Simulation summary

Compound  Symmetry  Case  Functional  Volume per atom [Å³ per atom]
Ca2Cd6SiGe  P4mm  -0.8% uniaxial strain along [001]  MACE-MPA-0 (machine-learned potential)  24.5
Nb1 P1 S6 Sr1  P312, no. 149  -  SevenNet-0 (machine-learned potential)  24.2
Al1 As4 Ga1 In2  Pmm2, no. 25  -0.8% (100) biaxial strain  DFT-PBEsol  25.1
Fe2 Pd1 Pt1  P4/mmm, no. 123  -  DFT-PBEsol  13.3